Calculations on ZrNi4Ag (space group F-43m) (-1.2% equibiaxial strain in (001)) with MN12-SX yield an electronic density of states near the Fermi level (within about 0.2 eV) of 0.315 states/eV per atom.
With DFT-PBEsol, we obtain for MgPt2Si (space group I4/mmm) an electronic density of states near the Fermi level (within about 0.2 eV) of 0.692 states/eV per atom, a Fermi-surface average of vF of 4.228 10⁵ m/s, a direction-averaged Drude plasma frequency of 6.204 eV, an in-plane Drude plasma frequency of 4.936 eV, a c-axis Drude plasma frequency of 8.169 eV and a mean ρ0 × λ over crystal directions of 8.697 10⁻¹⁶ Ω m².
Calculations on Al3Zr (zirconium trialuminide) (space group P4/mmm) with r²SCAN-L yield an electronic density of states near the Fermi level (within about 0.2 eV) of 0.726 states/eV per atom and a Fermi-surface average of vF of 4.309 10⁵ m/s.
With WC, we obtain for MoRu5 (space group P-62m) an electronic density of states near the Fermi level (within about 0.2 eV) of 0.809 states/eV per atom.
Calculations on TaNb3TiN5 (space group P3m1) with DFT-PBEsol yield an electronic density of states near the Fermi level (within about 0.2 eV) of 0.305 states/eV per atom, an isotropic shear modulus μ (Hill approximation) of 212.6 GPa, a Hill-averaged Young's modulus of 524.4 GPa, an elastic stiffness coefficient c11 of 590.6 GPa, an elastic stiffness coefficient c12 of 213.4 GPa and an elastic stiffness coefficient c13 of 136.1 GPa.
With DFT-r2SCAN, we obtain for BaSrPt2Ge6 (space group Amm2) an electronic density of states near the Fermi level (within about 0.2 eV) of 0.319 states/eV per atom.
With optB88-vdW, we obtain for CoB (cobalt monoboride) (space group Cmcm) an electronic density of states near the Fermi level (within about 0.2 eV) of 0.372 states/eV per atom and a Fermi-surface average of vF of 3.069 10⁵ m/s.
Calculations on TaGe (space group I4_1/amd) with DFT-r2SCAN yield an electronic density of states near the Fermi level (within about 0.2 eV) of 0.698 states/eV per atom, a Fermi-surface average of vF of 4.974 10⁵ m/s, a direction-averaged Drude plasma frequency of 6.154 eV, an in-plane Drude plasma frequency of 6.239 eV, a c-axis Drude plasma frequency of 5.981 eV and a mean ρ0 × λ over crystal directions of 8.232 10⁻¹⁶ Ω m².
Calculations on MoPt2 (space group Immm) (under uniaxial strain of -1% in the [100] direction) with PBEsol+SOC yield an electronic density of states near the Fermi level (within about 0.2 eV) of 0.628 states/eV per atom and a Fermi-surface average of vF of 4.918 10⁵ m/s.
With DFT-PBEsol, we obtain for Sc2In2S (space group R-3m) (under uniaxial strain of -0.5% in the [11-20] direction) an electronic density of states near the Fermi level (within about 0.2 eV) of 0.641 states/eV per atom, an energy difference ΔE with respect to the unstrained lattice of 0.151 meV/atom and a uniaxial stress (tension positive) of -0.390 GPa.
Calculations on orthorhombic osmium diboride (space group Pmmn) with AM05 yield an electronic density of states near the Fermi level (within about 0.2 eV) of 0.203 states/eV per atom.
With DFT (LDA), we obtain for HfMoS3Te (space group P3m1) (-0.8% equibiaxial strain in (0001)) an electronic density of states near the Fermi level (within about 0.2 eV) of 0.314 states/eV per atom, an energy difference ΔE with respect to the unstrained lattice of 1.924 meV/atom and an average of the two in-plane principal stresses (tension taken as positive) of -1.805 GPa.
With DFT-HSE06, we obtain for AgRhCuSi (space group F-43m) (keeping the IrRhCuSi lattice) an electronic density of states near the Fermi level (within about 0.2 eV) of 0.332 states/eV per atom and a Fermi-surface average of vF of 9.811 10⁵ m/s.
Calculations on Mg3ScS4 (space group Cmmm) with rev-vdW-DF2 yield an electronic density of states near the Fermi level (within about 0.2 eV) of 0.357 states/eV per atom.
Calculations on CaZnSn (space group P6_3mc) (under an applied pressure of 1 GPa) with DFT (LDA) yield an electronic density of states near the Fermi level (within about 0.2 eV) of 0.113 states/eV per atom.
Calculations on NbRuSi (space group P-6m2) (+2% equibiaxial strain in (10-10)) with DFT-PBEsol yield an electronic density of states near the Fermi level (within about 0.2 eV) of 0.548 states/eV per atom, a Fermi-surface average of vF of 5.126 10⁵ m/s, an energy difference ΔE with respect to the unstrained lattice of 13.54 meV/atom and an average of the two in-plane principal stresses (tension taken as positive) of 7.188 GPa.